| Compound | Theory | Remark | Result |
|---|---|---|---|
| P63/mmc Dy(0001) on P-1 In4Sn3O12(01-1) | r²SCAN+rVV10 | this method failed a lab check: work of separation | work per unit area to separate the interface into two free surfaces 3.94 J/m^2 |
| MgO (110) (rock salt structure) with a V (110) overlayer | r²SCAN+rVV10 | this method failed a lab check: a work of adhesion's change between two substrates | reversible work per unit area to separate the interface into two free surfaces 3.02 J/m^2; work of adhesion (capped at twice the metal surface energy) 3.02 J/m^2; angle of contact 88 deg |
| perovskite YScO3 (110) on a β-TeO3 (01-12) substrate | r²SCAN+rVV10 | - | work per unit area to separate the interface into two free surfaces 2.72 J/m^2; smallest cross-interface atomic separation 1.90 Å; interface dipole Δ -5.19 eV |
| fcc Pb (100) on a monoclinic AlGa3N4 (010) [wurtzite (11-20)] substrate | r²SCAN+rVV10 | this method failed a lab check: work of separation | work per unit area to separate the interface into two free surfaces 0.87 J/m^2 |
| I41/amd YVO4(110) on Fm-3m ScN(100) | r²SCAN+rVV10 | - | work per unit area to separate the interface into two free surfaces 1.11 J/m^2; smallest cross-interface atomic separation 1.75 Å; interface dipole Δ 0.51 eV |
| ThO2 (111) (fluorite structure) with a Sc (0001) overlayer | r²SCAN+rVV10 | this method failed its lab check | reversible work per unit area to separate the interface into two free surfaces 1.49 J/m^2; work of adhesion (capped at twice the metal surface energy) 1.49 J/m^2; angle of contact 90 deg |
| cubic Cs2GeF6 (111) on an orthorhombic Si2N2O (110) substrate | r²SCAN+rVV10 | - | work per unit area to separate the interface into two free surfaces 1.03 J/m^2; smallest cross-interface atomic separation 1.60 Å; interface dipole Δ -2.56 eV |
| hexagonal Nb2GaC (10-10) on a tetragonal InGaSb2 (100) [zincblende (110)] substrate | r²SCAN+rVV10 | this method failed a lab check: work of separation | work per unit area to separate the interface into two free surfaces 1.14 J/m^2 |
| two-layer AgCSO3F3 | r²SCAN+rVV10 | - | energy per unit area required to separate the layers 0.147 J/m^2; shear stiffness 11.8 GPa/nm; interlayer distance between facing atomic planes 2.363 Å |
| orthorhombic NiGe (001) on a rhombohedral Sb2Te3 (0001) substrate | r²SCAN+rVV10 | this method failed a lab check: work of separation | work per unit area to separate the interface into two free surfaces 0.61 J/m^2 |
| δ-ZnCl2 (010) on a hexagonal Sc2O2S (0001) substrate | r²SCAN+rVV10 | - | work per unit area to separate the interface into two free surfaces 0.48 J/m^2; smallest cross-interface atomic separation 1.98 Å; interface dipole Δ 1.71 eV |
| tetragonal GeO2 (110) on a hexagonal InN (11-20) substrate | r²SCAN+rVV10 | - | work per unit area to separate the interface into two free surfaces 1.25 J/m^2; smallest cross-interface atomic separation 1.92 Å; interface dipole Δ 1.50 eV |